Calculations on the vacancy–magnesium complex (V_{Al}–Mg_{Al}) in wurtzite aluminum nitride (in its lowest form at each charge) with DD-r2SCAN (remark: the spin is unsure; its two charges lie on unlike sites or axes; not checked against measurements) yield an acceptor ionization energy (0/-) of 2.10 eV, a d(ET − EV)/dp, 0/-1 level of -8 meV/GPa and a d(EC − ET)/dp, 0/-1 level of 52 meV/GPa.
Calculations on a Cl atom (in C2H6ClSi; bonded to Si) of reacted SiMe2Cl2 (split into C2H6ClSi (on Si) and Cl (on Si)) on bare Si(100) in the p(2×2) buckled-dimer reconstruction (coverage 0.85 per nm²) with HSE06 ΔSCF on r2SCAN+rVV10 geometries (remark: not checked against measurements; other products may be lower) yield a core-level Cl 2p3/2 binding-energy shift (relative to Cl bonded to Si in gaseous SiMe2Cl2) of -1.42 eV.
With DFT-r2SCAN, we obtain for an O atom (bonded to 1 In, 1 Ga and 1 Zn; 3.26 Å from the defect) at interstitial H (charge -1; as a hydroxyl; nearest metals In at 2.6 Å, Zn at 2.7 Å, In at 2.7 Å, In at 2.7 Å and In at 2.8 Å) in amorphous InGaZnO_x (In/Ga/Zn molar ratio 2/1/2) (remark: such values missed their lab check; a learned potential made the glass; it may ionize in a larger cell; metals trap two of the electrons, and in HSE06 such forms are almost never as stable as charge +1; includes a lasting rearrangement of the glass) a NQCC C_Q for ¹⁷O of -3.20 MHz and an asymmetry ηQ of the quadrupole coupling tensor of 0.24.
With DFT-r2SCAN, we obtain for an interstitial carbon atom (C_{i}) in nickel monoaluminide in Pm-3m (most stable site, C next to 2 Ni and 4 Al, C taken from CH4 with release of H2) (remark: not checked against measurements) a dissolution energy neglecting zero-point vibrations of 4.47 eV and an E_sol (with ZPE) of 3.92 eV.